## InGaZnO4 quenched into the amorphous state at 270 K ps⁻¹, Zn atom (bonded to 4 O; 3.78 Å from the defect) at an O vacancy holding one H (charge +1; as H on metal; the missing O was bonded to 1 In and 2 Zn; nearest metals Zn at 1.8 Å, In at 2.2 Å, Zn at 2.3 Å, In at 2.8 Å and Ga at 3.1 Å)
r2SCAN meta-GGA results
remark: such values missed their lab check; a learned potential made the glass; includes a lasting rearrangement of the glass
⁶⁷Zn quadrupolar coupling constant C_Q: 32.0 MHz
η (EFG): 0.23